First-principles data

- orthorhombic Y₃SiTe₂ (011) [Immm, orthorhombic], terminated by Te over Y: r2SCAN+rVV10 vacuum work function 4.6 eV
- B20 CoSi (110) [P2₁3, cubic], terminated by Si over CoSi: r2SCAN vacuum work function 5.1 eV; vs observed: CoSi (P213): work function = 4.87 eV (polycrystal)
- PrRe4Si2 [Cmmm], (110) surface, ending in Si over Re: r2SCAN vacuum work function 5.0 eV
- orthorhombic YSc (101) [Pmma, orthorhombic], terminated by a half layer of Sc over Y: r2SCAN vacuum work function 3.2 eV
- half-Heusler LiAuSb (111), terminated by Au over Sb: r2SCAN vacuum work function 5.0 eV
- hexagonal ZrMn₆Sn₆ (10-10) [P6/mmm, hexagonal], terminated by 2 Sn over 4 Mn: r2SCAN vacuum work function 4.4 eV
- BaSrMg2 [Fm-3m], (100) surface, ending in BaSr over 2 Mg: r2SCAN vacuum work function 2.5 eV
- triclinic La₄Co₃MnO₁₂ (100) [P-1, triclinic], terminated by O over O and O: r2SCAN vacuum work function 4.7 eV
- tetragonal CaPdPtGe₂ (101) [P4/nmm, tetragonal], terminated by PdGe over PtGe: r2SCAN vacuum work function 4.8 eV
- Zr3C2O [C2/m], (10-1) surface, ending in Zr3C2O over Zr3C2O: r2SCAN vacuum work function 2.6 eV
- tetragonal TbRu₂Ge₂ (101) [I4/mmm, tetragonal], terminated by a half layer of Tb over Ru: r2SCAN vacuum work function 3.8 eV
- α-ZnP₂ (103), terminated by P over Zn: r2SCAN vacuum work function 5.1 eV